Computed values

| compound | symmetry | functional | result |
|---|---|---|---|
| Ba2H3Br | #164 | r²SCAN | Ba 5p electron count per atom (filled states) 6.0; barycentre of the filled part of the Ba 5p band referenced to the valence band edge Ev -12.72 eV; H 1s electron count per atom (filled states) 1.6; barycentre of the filled part of the H 1s band referenced to the valence band edge Ev -1.95 eV; Br 4p electron count per atom (filled states) 5.8; barycentre of the filled part of the Br 4p band referenced to the valence band edge Ev -3.84 eV |
| Ti2Sr2O5 | #65 | r²SCAN+U | Ti 3d electron count per atom (filled states) 2.2; titanium 3d band centre (filled states only, Fermi level at zero) -4.59 eV; O 2p electron count per atom (filled states) 5.1; oxygen 2p band centre (filled states only, Fermi level at zero) -5.32 eV |
| Al2Ni8Si | #12 | r²SCAN | Ni 3d electron count per atom (filled states) 8.9; nickel 3d band centre (filled states only, Fermi level at zero) -2.02 eV; Al 3p electron count per atom (filled states) 2.5; aluminum 3p band centre (filled states only, Fermi level at zero) -4.35 eV; Si 3p electron count per atom (filled states) 3.1; silicon 3p band centre (filled states only, Fermi level at zero) -4.91 eV |
| Ba2ZnSnSe5 | Cmc21 | r²SCAN+rVV10 | Ba 5p electron count per atom (filled states) 6.0; barycentre of the filled part of the Ba 5p band referenced to the valence band edge Ev -12.34 eV; Zn 3d electron count per atom (filled states) 10; barycentre of the filled part of the Zn 3d band referenced to the valence band edge Ev -6.31 eV; Sn 5s electron count per atom (filled states) 1.3; barycentre of the filled part of the Sn 5s band referenced to the valence band edge Ev -7.56 eV |